DFT results

We ran EAM (force field) on L10 CoPt(101) (film 13.1 angstroms in thickness) and found that its surface energy per unit area is 2.41 J m⁻².
We ran DFT (PBE) on orthorhombic Ni2GeSi(010) (Pmc21, No. 26) (film 17.2 angstroms in thickness) and found that its electron work function is 4.36 eV.
When the (11-20) surface of CuPt-ordered InGaP2 (R3m) (4.0 Å film) is calculated with DFT (PBEsol), the surface energy per unit area is 0.58 J m⁻².
When the (010) surface of Cs2O6BrCl (Cm) (12.8 Å film) is calculated with DFT (PBEsol), the electron affinity (EA) is 2.32 eV.
We ran DFT (PBE) on tetragonal MoOS (P4/nmm, No. 129) and found that its near-Fermi-level density of states (DOS, window half-width ≈ 0.2 eV) is 0.571 states/eV per atom.
We ran DFT (r2SCAN) on the (11-20) surface of CuPt-ordered InGaAs2 (R3m) (8.3 Å film) (remark: doubtful: it includes the strain energy of another functional's geometry) and found that its surface energy per unit area is 0.57 J m⁻².
When silicon replacing carbon (next to 4 Ta and 2 Zr) in cubic ZrTa3C4 (Pm-3m, No. 221) (substitution level 1/16) is calculated with DFT (PBEsol), the unit-cell edge length a is 4.535 Å, the mean distance between the dopant and its 6 nearest neighbours is 2.413 Å and the atomic volume change ΔΩ/Ω0 is 3.047 %.
When rhombohedral PbCdSSe(11-20) (R3m, No. 160) (film 6.3 angstroms in thickness) is calculated with DFT (PBE), the surface energy per unit area is 0.27 J m⁻².
When orthorhombic RhIrO4 (Cmmm, No. 65) is calculated with DFT (r2SCAN), the near-Fermi-level density of states (DOS, window half-width ≈ 0.4 eV) is 0.499 states/eV per atom.
When Fe3Ni2 (C2/m) is calculated with DFT (PBEsol), the average volume per atom is 10.9 Å^3/atom.
We ran AM05 on a neutral silicon-site vacancy (site 2 of 4) in monoclinic CoPt2NiSi4 (Pm, No. 6) (32-atom cell, μi = μi(pure element)) (remark: doubtful: it includes the strain energy of another functional's geometry) and found that its E_form is 2.94 eV.
We ran MACE-MPA-0 (machine-learned potential) on B20 nickel monosilicide(001) (film 6.8 angstroms in thickness) and found that its surface energy per unit area is 1.25 J m⁻².
When the (001) surface of FePtSi2 (P21) (4.7 Å film) is calculated with DFT (PBEsol) (remark: doubtful), the average distance from each atom to its closest neighbor is 2.320 Å, the vertical distance between the film's topmost and bottommost nuclei is 2.831 Å and the minimum interatomic distance is 2.286 Å.
We ran PET-OMat-S (machine-learned potential) on orthorhombic Ir2NiSi6(100) (Immm, No. 71) (film 3.9 angstroms in thickness) and found that its surface energy per unit area is 1.30 J m⁻².
We ran DFT (PBE) on cobalt replacing nickel (16-fold site) in cubic ZrNi5 (F-43m, No. 216) (substitution level 1/20) and found that its maximum site-projected spin moment is 1.592 Bohr magnetons.
We ran PET-MAD-S 1.6 (machine-learned potential) on monoclinic Al5InPAs5 (Pm, No. 6) and found that its VRH shear modulus G is 37.57 GPa, its Hill-averaged Young's modulus is 94.99 GPa, its frequency of the highest optical mode at Γ in the computed cell is 385.9 cm-1, its ΔH_mix relative to In6PAs5 (Pm) and Al6PAs5 (Pm) is 12.59 meV per atom, its Poisson's ratio (Voigt–Reuss–Hill average) is 0.264 and its Vickers hardness predicted by an empirical model is 5.673 GPa.